tetragonal NbVO4 [I41md, no. 109] was studied in PBEsol+U, where its static dielectric constant equals 127.

berthierite (FeSb2S4) [Pnma, no. 62] (at 300 K) was studied in DFT-r2SCAN, where its lattice thermal conductivity (a) equals 0.94 W/(m K), its lattice thermal conductivity (b) equals 2.2 W/(m K) and its lattice thermal conductivity (c) equals 0.73 W/(m K).

Within DFT-r2SCAN, KHoS2 [R-3m] is found to have a band edge's slope at 300 K (conduction edge at a fixed lattice) of -0.17 meV/K, a band edge's zero point shift (conduction edge at a fixed lattice) of -70 meV and a band edge's shift at 300 K (conduction edge at a fixed lattice) of -99 meV.

Within DFT-r2SCAN, tetragonal CuHg2BSe4 [I-4, no. 82] is found to have a rms displacement at 298 K (Se, c) of 0.114 Å and a rms displacement at 298 K (Se, perpendicular to c) of 0.104 Å.

CB electrons in monoclinic Ca2AsPO7 [Cm, no. 8] was studied in HSE06 + spin-orbit coupling, where its highest power factor over relaxation time (300 K) equals 3.0 ×10¹⁰ W/(m K² s), its highest power factor over relaxation time (600 K) equals 8.3 ×10¹⁰ W/(m K² s) and its highest power factor over relaxation time (900 K) equals 14 ×10¹⁰ W/(m K² s).

Within DFT-r2SCAN, the Al 2p level in cubic Mn2CoAl [F-43m, no. 216] (reference: aluminium, in space group 225) is found to have a binding energy from the Fermi level of 71.94 eV, a binding energy shift of -0.76 eV, an initial state part of the shift of -1.11 eV and a screening part of the shift of 0.36 eV.

Within DFT-r2SCAN, Sr2Mg2P3 [C2/m] is found to have a rms displacement along one axis at 298 K (Sr) of 0.094 Å, a rms displacement along one axis at 298 K (Mg) of 0.094 Å and a rms displacement along one axis at 298 K (P) of 0.089 Å.

Within r2SCAN+rVV10, tetragonal V4S9Br4 [P4/nmm, no. 129] (at 300 K) is found to have a median speed (heat carriers along the worst direction) of 1.1 km/s and a median lifetime (heat carriers along the worst direction) of 18 ps.

monoclinic CaMoO3 [P21/c, no. 14] was studied in r2SCAN+U, where its rms displacement at 298 K (O, a) equals 0.081 Å, its rms displacement at 298 K (O, b) equals 0.079 Å and its rms displacement at 298 K (O, c) equals 0.080 Å.

Within DFT-r2SCAN, orthorhombic Ca3In2O6 [Pmc21, no. 26] is found to have an elastic constant (C11) of 280 GPa, an elastic constant (C12) of 76.3 GPa, an elastic constant (C13) of 77.5 GPa, an elastic constant (C22) of 226 GPa, an elastic constant (C23) of 81.2 GPa and an elastic constant (C33) of 171 GPa.

Within r2SCAN+U, kutnahorite (CaMn(CO3)2) (remark: without LO-TO splitting) is found to have a highest zone-center phonon frequency of 1433 cm⁻¹.

Within r2SCAN+rVV10, Gd6NiTe2 [P-62m] is found to have a percent change of axes for 1 percent of volume (a) of 0.29 and a percent change of axes for 1 percent of volume (c) of 0.42.